[HSE06] tetragonal TiW2Al2 [P4/mbm, #127]: frequency of the lowest Γ-point optical mode (negative values denote imaginary frequencies) = 76.59 cm⁻¹
[PBEsol] trigonal NaSrSbCl6 [P312, #149]: frequency of the lowest Γ-point optical mode (negative values denote imaginary frequencies) = 14.18 cm⁻¹, average high-frequency dielectric constant = 3.300, isotropically averaged refractive index n(λ → ∞) = 1.817, ne − no = -0.084
[HSE06] tetragonal Mg4LaAl3 [P4/mmm, #123]: frequency of the lowest Γ-point optical mode (negative values denote imaginary frequencies) = 87.67 cm⁻¹
[MACE-MPA-0 (machine-learned potential)] SrSnTi2O6 [R3] (remark: doubtful: it relaxed to a cell whose proportions differ from the given one's by over 8%): frequency of the lowest Γ-point optical mode (negative values denote imaginary frequencies) = 100.6 cm⁻¹
[PET-MAD-S 1.6 (machine-learned potential)] orthorhombic Nb4N3 [Cmmm, #65]: frequency of the lowest Γ-point optical mode (negative values denote imaginary frequencies) = 137.9 cm⁻¹
[EAM (force field)] rhombohedral Ag6Pd [R-3, #148]: frequency of the lowest Γ-point optical mode (negative values denote imaginary frequencies) = 91.71 cm⁻¹
[PBEsol] rhombohedral NiHgF6 [R-3, #148]: frequency of the lowest Γ-point optical mode (negative values denote imaginary frequencies) = 109.7 cm⁻¹
[SevenNet-0 (machine-learned potential)] rhombohedral Zr4Cr3C2N5 [R3m, #160]: frequency of the lowest Γ-point optical mode (negative values denote imaginary frequencies) = -70.82 cm⁻¹
[BEEF-vdW] tetragonal Ti3Co4 [I4/mmm, #139]: frequency of the lowest Γ-point optical mode (negative values denote imaginary frequencies) = 102.1 cm⁻¹
[PBEsol] Ba4Pd4Li3CdZn4 [R3m]: frequency of the lowest Γ-point optical mode (negative values denote imaginary frequencies) = 47.42 cm⁻¹
[MACE-MPA-0 (machine-learned potential)] Sc2AsSb [R-3m]: frequency of the lowest Γ-point optical mode (negative values denote imaginary frequencies) = 128.4 cm⁻¹
[MACE-MPA-0 (machine-learned potential)] rhombohedral Cs3In3As2 [R-3m, #166]: frequency of the lowest Γ-point optical mode (negative values denote imaginary frequencies) = -26.34 cm⁻¹
[PET-OMAD-S (machine-learned potential)] Ga2In4P5As [P3m1]: frequency of the lowest Γ-point optical mode (negative values denote imaginary frequencies) = 33.07 cm⁻¹
[SevenNet-0 (machine-learned potential)] tetragonal Sc4RuCo [P4/mmm, #123]: frequency of the lowest Γ-point optical mode (negative values denote imaginary frequencies) = 34.60 cm⁻¹
[PET-OMat-S (machine-learned potential)] tetragonal WAs [I41md, #109], at the lattice parameters of TaAs: frequency of the lowest Γ-point optical mode (negative values denote imaginary frequencies) = 89.05 cm⁻¹
[PET-OMat-S+D3(BJ) (machine-learned potential)] monoclinic LiTaI6 [C2/m, #12]: frequency of the lowest Γ-point optical mode (negative values denote imaginary frequencies) = 32.69 cm⁻¹
[PBEsol] monoclinic Mo4Mn5CrCo2 [C2/m, #12]: frequency of the lowest Γ-point optical mode (negative values denote imaginary frequencies) = 82.87 cm⁻¹
[MACE-MPA-0 (machine-learned potential)] monoclinic Cs2CuTe2 [C2/m, #12]: frequency of the lowest Γ-point optical mode (negative values denote imaginary frequencies) = 35.65 cm⁻¹
[MACE-MPA-0 (machine-learned potential)] tetragonal NiPt5Zn4 [P4/mmm, #123]: frequency of the lowest Γ-point optical mode (negative values denote imaginary frequencies) = 38.74 cm⁻¹
[PET-OMat-S+D3(BJ) (machine-learned potential)] rhombohedral La2SnCl2 [R-3m, #166]: frequency of the lowest Γ-point optical mode (negative values denote imaginary frequencies) = 72.55 cm⁻¹
[PBEsol] monoclinic NaO2Br [C2/c, #15]: frequency of the lowest Γ-point optical mode (negative values denote imaginary frequencies) = 60.77 cm⁻¹, average high-frequency dielectric constant = 3.558, isotropically averaged refractive index n(λ → ∞) = 1.886
[MACE-MPA-0 (machine-learned potential)] HgPb4Se5 [R-3m]: frequency of the lowest Γ-point optical mode (negative values denote imaginary frequencies) = 14.88 cm⁻¹
[EAM (force field)] TaCu3 [Fm-3m]: frequency of the lowest Γ-point optical mode (negative values denote imaginary frequencies) = 159.4 cm⁻¹
[LDA] tetragonal ordered Ba0.5Sr0.5Cl2 [P4/mmm, #123]: frequency of the lowest Γ-point optical mode (negative values denote imaginary frequencies) = 73.57 cm⁻¹
[SevenNet-l3i5+D3(BJ) (machine-learned potential)] NaMgScI6 [P312]: frequency of the lowest Γ-point optical mode (negative values denote imaginary frequencies) = 32.98 cm⁻¹
[HSE06] tetragonal NaMg4PAs2 [P4/mmm, #123]: frequency of the lowest Γ-point optical mode (negative values denote imaginary frequencies) = -48.07 cm⁻¹
[PET-OMAD-S (machine-learned potential)] monoclinic Pt4AgPdSi2 [Cm, #8]: frequency of the lowest Γ-point optical mode (negative values denote imaginary frequencies) = 62.81 cm⁻¹
[PET-MAD-S 1.6 (machine-learned potential)] tetragonal HfIrIn5 [P4/mmm, #123]: frequency of the lowest Γ-point optical mode (negative values denote imaginary frequencies) = 70.11 cm⁻¹
[MACE-MPA-0 (machine-learned potential)] hexagonal Sc3RuGa3Ge2 [P-62m, #189]: frequency of the lowest Γ-point optical mode (negative values denote imaginary frequencies) = 99.19 cm⁻¹
[r2SCAN] UBC [Cmcm]: frequency of the lowest Γ-point optical mode (negative values denote imaginary frequencies) = 129.2 cm⁻¹
[SOGGA] CrIr2Zn [P4/mmm]: frequency of the lowest Γ-point optical mode (negative values denote imaginary frequencies) = 104.3 cm⁻¹
[rVV10] monoclinic C6H14O5 [C2, #5], 4.5 GPa: frequency of the lowest Γ-point optical mode (negative values denote imaginary frequencies) = 69.21 cm⁻¹